DFT results

We ran DFT-PBEsol on hexagonal MnSe₂ in P6₃/mmc (remark: not the ground state; doubtful: it includes the strain energy of another functional's geometry) and found that its formation energy is -0.36 eV atom⁻¹. In experiments on MnSe2 (Pa-3), the formation enthalpy is -180.5 kJ/mol (298 K). When tetragonal Ag₂CuAl in P4mm is calculated with PET-MAD-S 1.6 (machine-learned potential) (remark: doubtful: it relaxed to a cell whose proportions differ from the given one's by over 8%), the formation energy is -0.04 eV atom⁻¹. When tetragonal MoCu₂Al in P4/mmm is calculated with SevenNet-l3i5 (machine-learned potential), the formation energy is 0.06 eV atom⁻¹. We ran DFT-HSE06 on NaCdP in P63/mmc and found that its formation energy is -0.33 eV atom⁻¹. When KCaBiI6 in P312 is calculated with MACE-MPA-0 (machine-learned potential), the formation energy is -1.26 eV atom⁻¹. We ran SevenNet-0 (machine-learned potential) on Sc4S7O in Cm (remark: doubtful: it relaxed to a cell whose proportions differ from the given one's by over 8%) and found that its formation energy is -1.62 eV atom⁻¹. When monoclinic ordered Mg₀.₅Cd₀.₅Se in Cm is calculated with DFT (LDA), the formation energy is -0.85 eV atom⁻¹. When rhombohedral ordered Si₂.₅Ge₀.₅P₄ in R-3m is calculated with DFT-HSE06, the formation energy is 0.07 eV atom⁻¹. We ran r2SCAN+rVV10 on tetragonal TiCoAl in I4mm and found that its formation energy is -0.39 eV atom⁻¹. When tetragonal LaPtGe₂Si in I4mm is calculated with r2SCAN+rVV10, the formation energy is -0.84 eV atom⁻¹. We ran MACE-MPA-0 (machine-learned potential) on rhombohedral CdZn₆Te₇ in R3m and found that its formation energy is -0.49 eV atom⁻¹. When trigonal GaAu₂Cu₉ in P-3m1 is calculated with optPBE-vdW, the formation energy is -0.04 eV atom⁻¹. We ran RPA@r2SCAN on Cu3Si2 in R-3m and found that its formation energy is 0.15 eV atom⁻¹. We ran optB88-vdW on triclinic ordered RuAl₀.₇₅In₂.₂₅ in P1 (remark: doubtful: it includes the strain energy of another functional's geometry) and found that its formation energy is -0.17 eV atom⁻¹. We ran OFR2 on trigonal BaLa₂Se₃ in P-3m1 and found that its formation energy is -2.17 eV atom⁻¹. We ran DFT-HSE06 on hexagonal HfAu₂ in P6/mmm and found that its formation energy is -0.44 eV atom⁻¹.